## Ge substituting for Rh at the Σ5 (310)[001] symmetric tilt grain boundary in RhAl with the CsCl structure, one solute atom per 0.84 nm²
PBEsol results
remark: not checked against measurements
ΔW_sep per solute atom (Rice-Wang), solute at the most stable site of either fracture surface, negative for embrittlement: -2.42 eV

## amorphous SnO2, one H2 molecule, at one cell's bottleneck, in a ring of 4 Sn and 4 O atoms, centred 1.57 Å from the nearest atom of the undisturbed glass, closest contact H to O 1.82 Å
r2SCAN on r2SCAN+rVV10 geometries results
remark: not checked against measurements; a learned potential made the glass; bonds of the glass change; for the intact gas, which may also react with the glass
permeation energy barrier ΔE_perm (top of the easiest pathway through the glass, with the free gas as zero): 2.09 eV
activation energy for diffusion, from the most stable site to the top of the easiest path through the glass: 1.76 eV

## interstitial O near the HfO₂/Si(001) interface, 0.6 Å into the Si from interface 2, the lower (001) face of Si against HfO2, bonded to 2 Si at charge +2, bonded to 2 Si at charge 0
HSE06 results
remark: one site in one model; this method missed its lab check; includes rebonding
configuration-coordinate difference ΔQ between the +2 and 0 charge states: 18.2 amu^½ Å

## ZB GaAs, (O_As–Hᵢ) defect complex, charge +1, spin 1/2, about Cs symmetry, nucleus: O with 1 H at 0.99 Å and 2 Ga at 2.02 to 2.03 Å, part of the defect, 3.24 Å from the atom with the most spin
HSE06 results
remark: this charge is never the stable one
isotropic ¹⁷O HFCC: -91.9 MHz
anisotropic ¹⁷O hyperfine coupling constant b (A∥ = a + 2b): -9.48 MHz
¹⁷O quadrupole coupling constant: 7.02 MHz
asymmetry parameter of the electric-field-gradient (EFG) tensor: 0.36
local spin population from Voronoi analysis: 0.059 electrons
spin-up minus spin-down s occupation in the atom's PAW sphere: 0.010 electrons

## bare β-Ga2O3(010), O atom (in ClMoO2; bonded to Mo) of reacted MoO2Cl2 (split into ClMoO2 (on Ga and O) and Cl (on Ga)), coverage 0.73 per nm²
PBEsol ΔSCF on r2SCAN+rVV10 geometries results
remark: not checked against measurements; the surface is metastable, as it has a lower form; other products may be lower; less sure, as electrons probably drifted into a level that the hole pulls down
O 1s binding energy shift relative to O bonded to Mo in gas-phase MoO₂Cl₂: -1.59 eV

## the reaction Ti(CH3)Cp2* → Ti(CH3)(Cp)* + (Cp)* on Si-terminated TiSi(210) (axes b < c < a)
harmonic transition-state theory on optB88-vdW//rev-vdW-DF2 results
remark: the same calculation in rev-vdW-DF2 missed its lab check on barriers; the barrier may be too low, as DFT didn't follow the whole path
log10(k1/s⁻¹), forward step, T = 200 °C: 10.9
log10(k1/s⁻¹), forward step, T = 300 °C: 11.3
log10(k1/s⁻¹), forward step, T = 400 °C: 11.6
log10 of the reverse rate coefficient in s⁻¹ per surface site at 300 °C, for unit coverages of the reacting species: 3.8

## cubic GaP, (Cd_Ga–v_P) defect complex, charge +1, spin 1/2, about Cs symmetry, nucleus: P with 4 Ga at 2.36 to 2.37 Å, 5.8 Å from the atom with the most spin, mean of 2 alike
DD-PBE0 on HSE06 geometries results
remark: this charge is never the stable one; the isotropic part lacks core polarization
isotropic ³¹P hyperfine coupling constant: 14.6 MHz
axial hyperfine parameter b of phosphorus-31 (with A∥ = a + 2b): 1.70 MHz

## *RhCl₃ → *RhCl₂ + *Cl on CH₃*-precovered Rh(111), 7.0 CH₃* nm⁻², 1.01 nm² cell
r2SCAN+rVV10//rev-vdW-DF2 results
remark: the same calculation in rev-vdW-DF2 missed its lab check on clean surfaces' barriers; the saddle has no imaginary mode on a rigid slab; the slab's lower magnetic state isn't used; the clean surface's value is doubtful
transition-state destabilisation relative to the clean surface, both energies referenced to the gas (positive = less stable): 1.84 eV

## decomposition of surface-bound CH₃N(C)CHCH(O)N(CH₂)CH₃ to surface-bound CH₃N(C)CHCH(O)N(CH)CH₃ and hydrogen adatom on Co(0001)
rev-vdW-DF2 results
remark: not checked against measurements
energy change of the surface reaction, each species adsorbed on its own: -0.07 eV

## o-Hf₀.₅Zr₀.₅O₂ (Pca2_1) anion-doped with Se on 1.56% of the anion sublattice, stress-free, one quasi-random Hf16Zr16O63Se cell, uniform polarization reversal with oxygen crossing the cation planes, through Pbcm
r2SCAN+rVV10 results
anion switching displacement relative to the cations (mean): 0.682 Å
path-averaged effective charge of an anion: -2.04 e

## product complex of the gas-phase ligand exchange Sn(N(CH3)2)4 + Zn(C2H5)2 → Sn(N(CH3)2)3(C2H5) + Zn(N(CH3)2)(C2H5), singlet
PW6B95-D3(BJ)//ωB97X-D3(BJ) results
remark: not checked against measurements
ΔH_298 with respect to the isolated reactants: -106.0 kJ/mol

## amorphous Ga-Zn oxide (Ga:Zn = 2:1), O atom (bonded to 3 Ga; 3.51 Å from the defect) at an O vacancy holding one H (charge -1; as H on metal; the missing O was bonded to 2 Ga and 2 Zn; nearest metals Ga at 1.8 Å, Zn at 2.1 Å, Zn at 2.1 Å, Ga at 2.4 Å and Ga at 3.3 Å)
LAK on r2SCAN geometries results
remark: such values missed their lab check; a learned potential made the glass; metals trap two of the electrons; includes a lasting rearrangement of the glass
electric quadrupole coupling constant C_Q of the O-17 nucleus: 5.96 MHz

## alpha-Al₂O₃, (La_Al–Oᵢ) defect complex, charge +2, spin 1, about C1 symmetry, nucleus: Al with 5 O at 1.78 to 2.02 Å, 2.26 Å from the atom with the most spin
HSE06 results
remark: the isotropic part lacks core polarization
smallest-magnitude principal value of the ²⁷Al hyperfine tensor: -9.60 MHz
²⁷Al principal hyperfine constant Aii (middle in magnitude): -10.3 MHz
²⁷Al principal hyperfine constant Aii (largest in magnitude): -10.6 MHz

## an As vacancy near the interface of Al2O3 on Ga-terminated GaAs(001), 7.6 Å into the GaAs from interface 1, the upper cation-terminated (001) face of GaAs against Al2O3, at a site bonded to 4 Ga
HISS results
remark: one site in one model; one charge is only metastable; the same calculation in HSE06 missed its lab check
E(+2/+1) − EV, with EV of GaAs: -0.04 eV

## the aqueous cleavage of the Si-O bond of Si(OSiH3)F2-OSiH3 (a cluster model of SiO2) by water, 1 further explicit water, in pure water, an alternative to the lowest path found, associative path
PBE0-D3(BJ)/SMD//B3LYP-D4 results
remark: this method missed its lab check
maximum Gibbs energy rise from the reactants or any minimum to a later transition state at 25 °C: 73.9 kJ/mol

## NiSi₂ in Fm-3m, Na diffusion via vacancies, on Si's site, paired with a vacancy of Si, rich limits set by the pure elements or spontaneous vacancies, ignoring other compounds
r2SCAN results
remark: this method missed its lab check; diffusion in real samples may be far faster
diffusion activation energy at the equilibrium vacancy concentration under Ni-rich conditions: 1.42 eV
diffusion activation energy at the equilibrium vacancy concentration under Si-rich conditions: 1.59 eV

## clean bixbyite In₂O₃(111) surface, F atom (bonded to 2 In of the surface) of reacted XeF2 (split into FXe (on O) and F (on In)), coverage 0.56 per nm²
r2SCAN ΔSCF on r2SCAN+rVV10 geometries results
remark: its lab check passed, but had no case like this; other products may be lower
F 1s core ionization energy (relative to the vacuum level of the surface with no adsorbate, calibrated using one experimental peak): 688.65 eV

## rearranged form of bare monoclinic HfO2(001), then modified (O replaced by 2 Cl: 2.8 per nm²), recoil ejection of HfCl from the surface, kick along the outward normal to the group HfCl as a whole with ligands that it shared with its neighbours, which has 5 Hf-O, 1 Hf-Cl and 1 Cl-Hf bonds to the surface and whose Hf lies 3.62 Å below the highest atom, 1.06 nm² cell at 0 K
HSE06 on r2SCAN geometries results
remark: not checked against measurements
frozen-fragment dissociation energy for loss of neutral HfCl: 20.77 eV

## reaction of SiBr₃F with HF to form SiBr₂F₂ and HBr in the gas phase
PBE0-D3(BJ)//ωB97X-D3(BJ) results
remark: the same calculation in ωB97M-V missed its lab check on activation energies
enthalpy barrier at 298 K with respect to the free reactants on the singlet potential energy surface: 102.3 kJ/mol

## amorphous Ga-Zn-O with Ga:Zn = 1:2, O atom (bonded to 4 Zn; 3.53 Å from the defect) at an O vacancy (charge +2; the missing O was bonded to 2 Ga and 2 Zn; nearest metals Zn at 2.1 Å, Ga at 2.5 Å, Ga at 2.6 Å, Ga at 2.6 Å and Zn at 2.7 Å)
LAK on r2SCAN geometries results
remark: such values missed their lab check; a learned potential made the glass
electric quadrupole coupling constant C_Q of the O-17 nucleus: 1.98 MHz

## HF₂⁻ + NH₄⁺ cleavage of the B-O bond, borosilicate glass cluster model BF₂-OSi(OH)₃, in water, 3 further explicit waters, etchant at 1 mol/L, its parts already together, associative path
ωB97M-V/SMD//B3LYP-D4 results
remark: this method missed its lab check; a lower path may exist; rough, as its top isn't a saddle
gas-phase electronic energy term in the Gibbs free energy barrier ΔG‡ at 25 °C: 164.6 kJ/mol
continuum solvation contribution to the Gibbs energy of activation at 25 °C: -36.3 kJ/mol
zero-point energy contribution to the Gibbs free energy of activation at 25 °C: -7.2 kJ/mol
thermal enthalpy contribution to the Gibbs free energy of activation at 25 °C: 7.0 kJ/mol
−TΔ‡S (25 °C): -18.3 kJ/mol

## monoclinic ZrO₂ in P2₁/c, (Cl_O–Y_Zr) defect complex, charge +1, spin 1/2, on the O site with 3 Zr at a mean 2.09 Å, about C1 symmetry, nucleus: O with 4 Zr at 2.17 to 2.28 Å, 2.82 Å from the atom with the most spin
HSE06 results
remark: this charge is never the stable one
oxygen-17 hyperfine interaction tensor eigenvalue closest to zero: -0.65 MHz
intermediate-magnitude principal value of the ¹⁷O hyperfine tensor: -0.71 MHz
¹⁷O HFC principal value Aii (greatest in magnitude): -12.6 MHz
core spin-polarisation contribution to A_iso(¹⁷O): 3.11 MHz

## InAl3P4 in P-43m, Ge on Al's site, an ordered alloy
DD-RSH-CAM results
remark: a lower state may be missing; this method missed its lab check
(+/0) defect level above the top of the valence band: 2.21 eV
(+/0) defect level below the bottom of the conduction band: 0.34 eV

## HBr/AlN(10-10)-(NH₂,H) with one NH₂ on every top Al and one H on every top N, coverage 1.08 per nm², reacted: split into Br (unbound) and H (on N), 1 Br-H bond opened
HSE06-D3//r2SCAN+rVV10 results
remark: not checked against measurements; other products may be lower
reactive chemisorption energy, gas-phase reference (negative = exothermic): -1.79 eV